{"formula": "NaLaSeTe", "sg": "R3m, rhombohedral", "xc": "WC", "calculated smallest direct gap [eV]": 2.224}